Computed values

1. C16H10AgClN4O6 (P-1, triclinic): r2SCAN+rVV10 average atomic basin volume of silver from Bader analysis 22.6 Å3, average atomic basin volume of carbon from Bader analysis 10.0 Å3, average atomic basin volume of oxygen from Bader analysis 16.7 Å3, average atomic basin volume of nitrogen from Bader analysis 16.9 Å3, average atomic basin volume of hydrogen from Bader analysis 5.0 Å3, average atomic basin volume of chlorine from Bader analysis 5.5 Å3
2. Ca2Pd (I4/mcm): r2SCAN volume-specific absorption cross-section σ_abs/V of a small sphere in H₂O (400–700 nm) 49 μm²/μm³, volume-specific absorption cross-section σ_abs/V of a small sphere in H₂O (700–1350 nm) 4.6 μm²/μm³
3. K3Cu2VCl9 (P-3m1, trigonal): r2SCAN+U net magnetization 0.20 Bohr magnetons per atom
4. Li2Ba2Cd (Immm, orthorhombic): r2SCAN Cd magnetic moment 0.08 μ_B
5. YbAu3Al7 (R-3c, rhombohedral): r2SCAN N(E_F) 0.57 per eV per atom
6. Fr3BiF8 (P6_3mc, hexagonal): r2SCAN E_f -2.58 eV atom⁻¹
7. HfPt5Zn2 (I4/mmm): r2SCAN optical reflectivity R at 450 nm 59 %, optical reflectivity R at 550 nm 52 %, optical reflectivity R at 633 nm 50 %, optical reflectivity R at 650 nm 50 %
8. Hf2Ni3Ag (P4mm, tetragonal): r2SCAN interband contribution to ε_2 at 0.5 eV 39, interband contribution to ε_2 at 0.75 eV 27, interband contribution to ε_2 at 1 eV 16, interband contribution to ε_2 at 1.25 eV 11, interband contribution to ε_2 at 1.5 eV 11, interband contribution to ε_2 at 2 eV 12
9. Ba3Ge2Te6 (I4/mmm): r2SCAN+rVV10 average atomic basin volume of barium from Bader analysis 30.2 Å3, average atomic basin volume of germanium from Bader analysis 20.0 Å3, average atomic basin volume of tellurium from Bader analysis 45.8 Å3
10. LiTi2Cl6 (C2/m, monoclinic): r2SCAN+U+rVV10 shifted to the HSE06 gap threshold energy for direct absorption of 10 per micrometer 1.22 eV
11. Tl3PaS4 (Cmmm, orthorhombic): r2SCAN shifted to the HSE06 gap+SOC RI (long-wavelength limit) 2.78, ε_inf 7.75, RI at 589 nm 3.15, Δn (long-wavelength limit) 0.132, double refraction for 589 nm light 0.202, threshold energy for direct absorption of 1 per micrometer 1.82 eV
12. La2OSeCl2 (Pmc2_1, orthorhombic): r2SCAN+SOC valence-band spin-splitting energy 0.00 meV, conduction band spin-splitting energy 0.00 meV
13. Bi4MnTe7 (C2/m, monoclinic): r2SCAN+rVV10 electron DOS mass m_de 1.0 m0, 300 K effective density of conduction-band states N_C 2.6e+19 cm⁻³, energy difference from the first conduction band to the next with the same spin 0.00 eV, hole mass 1.1 m0, DOS effective mass m*_DOS (holes) 3.4 m0, effective density of states at the valence band edge at room temperature 1.6e+20 cm⁻³
14. K3Dy2YO6 (C2/m, monoclinic): HSE06 (remark: 4f levels left out) theoretical band-gap energy 5.56 eV
15. C22H24N4O8 (P-1, triclinic): r2SCAN+rVV10 cell volume per atom 8.8 Å3/atom
16. BaCd2F6 (P-31m, trigonal): r2SCAN shifted to the HSE06 gap threshold energy for direct absorption of 1 per micrometer 6.97 eV, theoretical absorption onset energy minus bandgap 0.73 eV, threshold energy for direct absorption of 10 per micrometer 7.55 eV, direct absorption coefficient at 589 nm 0.00 per μm, maximum theoretical PV efficiency for a 0.5-micrometer-thick absorber (direct absorption only) 0.0 %
17. AlTiNbO6 (P4_2nm, tetragonal): r2SCAN formation energy relative to the convex hull 36 meV/atom, cohesive energy 6.66 eV atom⁻¹, ρ_calc 4.72 g/cm^3
18. SrHfTaIr2 (I-4m2, tetragonal): r2SCAN interband contribution to ε_2 at 0.5 eV 55, interband contribution to ε_2 at 0.75 eV 44, interband contribution to ε_2 at 1 eV 22, interband contribution to ε_2 at 1.25 eV 15, interband contribution to ε_2 at 1.5 eV 13, interband contribution to ε_2 at 2 eV 14
19. MnRhPtGa (Pmmm, orthorhombic): r2SCAN cell volume per atom 14.2 Å3/atom
20. Hf6PdSe2 (P-62m, hexagonal): r2SCAN Re ε_r at 633 nm wavelength -2.1, imaginary dielectric function ε_2(633 nm) 23
21. Ba2CrSbO6 (Fm-3m, cubic): r2SCAN+U electron DOS mass m_de 0.59 m0, 300 K effective density of conduction-band states N_C 1.1e+19 cm⁻³, energy difference from the first conduction band to the next with the same spin 0.45 eV, hole mass 3.1 m0, DOS effective mass m*_DOS (holes) 3.8 m0, effective density of states at the valence band edge at room temperature 1.8e+20 cm⁻³
22. FePt8Zn2 (C2/m, monoclinic): r2SCAN N(E_F) 0.80 per eV per atom
23. Ce3CmZr4O14 (R-3m, rhombohedral): r2SCAN+U shifted to the HSE06 gap RI (long-wavelength limit) 2.03, ε_inf 4.12, RI at 589 nm 2.07, Δn (long-wavelength limit) 0.007, double refraction for 589 nm light 0.008, Abbe coefficient 37
24. La2Re3B7 (Pcca, orthorhombic): r2SCAN N(E_F) 0.24 per eV per atom